Formula & Space group & System & Method & Remark & Result \\
\hline
Cd3BeN2O & P4/mmm & on the lattice of Ca3BeN2O & MS1 & - & density of states within about 0.2 eV of the Fermi level 0.102 states/eV per atom \\
AlB & R-3m & on the lattice of MgB & BEEF-vdW & - & density of states within about 0.2 eV of the Fermi level 0.224 states/eV per atom; mean Fermi velocity 12.34 10⁵ m/s \\
tetragonal Hf$_2$ZrRh & P4/mmm, No. 123 & -0.8% strain applied along the [110] axis & HSEsol+SOC & - & density of states within about 0.2 eV of the Fermi level 0.673 states/eV per atom; mean Fermi velocity 4.100 10⁵ m/s; energy relative to the unstrained cell 0.616 meV/atom; uniaxial stress, positive in tension -1.272 GPa \\
ZrAu2Al & P63/mmc & - & PBEsol & - & density of states within about 0.2 eV of the Fermi level 0.493 states/eV per atom; shear modulus (Hill average) 56.75 GPa; Young's modulus (Hill average) 151.5 GPa; elastic constant C11 223.2 GPa; elastic constant C12 126.5 GPa; elastic constant C13 106.8 GPa \\
tetragonal CuBiOTe & P4/nmm, No. 129 & -1.5% strain applied along the [100] axis & rev-vdW-DF2 & - & density of states within about 0.2 eV of the Fermi level 0.106 states/eV per atom \\
VPd2Pt & P4/mmm & -0.8% biaxial strain in the (100) plane & PBEsol & - & density of states within about 0.2 eV of the Fermi level 1.071 states/eV per atom; mean Fermi velocity 2.356 10⁵ m/s; spin polarisation near the Fermi level 84.27 %; largest spin moment on one atom 1.323 μB; energy relative to the unstrained cell 1.844 meV/atom; mean in-plane stress, positive in tension -2.607 GPa \\
Pd5GaP & P4/mmm & - & PBEsol & - & density of states within about 0.2 eV of the Fermi level 0.116 states/eV per atom \\
orthorhombic NbZr$_2$TiN$_2$ & Amm2, No. 38 & - & LAK & - & density of states within about 0.2 eV of the Fermi level 0.419 states/eV per atom \\
tetragonal SnAg$_2$BeTe$_4$ & I-42m & - & v2-sregTM & - & density of states within about 0.2 eV of the Fermi level 0.108 states/eV per atom \\
tetragonal Mg$_2$TiCd & P4/mmm, No. 123 & - & r²SCAN+SOC & not the ground state & density of states within about 0.2 eV of the Fermi level 0.487 states/eV per atom; largest spin moment on one atom 1.287 μB; largest orbital moment on one atom, in size 0.032 μB \\
tetragonal Ti$_2$VSn & P4/mmm, No. 123 & at the lattice parameters of Ti$_2$TaSn & LDA & - & density of states within about 0.2 eV of the Fermi level 0.952 states/eV per atom; mean Fermi velocity 2.595 10⁵ m/s \\
tetragonal AuSn$_2$In & P4/mmm, No. 123 & - & HSE06 & - & density of states within about 0.2 eV of the Fermi level 0.367 states/eV per atom \\